Crystal  Symmetry  Case  measured  Method  Remark  Formation energy [eV/atom]
ordered InAs0.4Sb0.6  #160  -  -  DFT (PBEsol)  -  -0.10
hexagonal cadmium telluride  -  -  CdTe (F-43m): formation enthalpy -24.3 kcal/mol (298 K)  RPBE+D3  doubtful: it includes the strain energy of another functional's geometry  -0.37
NaLi2N3O6  Imm2  -  -  DFT (PBE)  -  -0.89
Sr3Ca3Au2Hg2  #38  -  -  PBE+D3  doubtful: it includes the strain energy of another functional's geometry  -0.53
InAl2AsSb2  P3m1  -  -  WC  doubtful: it includes the strain energy of another functional's geometry  -0.14
NbW2S6  #8  freestanding sheet, layer number N = 1  -  PBE+D3(BJ)  -  -0.91
In3AlSbP3  Pmm2  -  -  DFT (PBE)  -  -0.24
ZrTiS2Se2  #6  freestanding sheet, layer number N = 1  -  r2SCAN meta-GGA  doubtful: it includes the strain energy of another functional's geometry  -1.50
Al4AsP3O16  #82  -  -  PBE+D3  -  -2.38
InSc2N3  #71  -  -  DFT-LDA  -  -1.57
ordered Cs0.75K0.25Br  #229  -  -  DFT (PBE)  -  -1.80
Nb2SiN  #38  -  -  r2SCAN meta-GGA  -  -0.54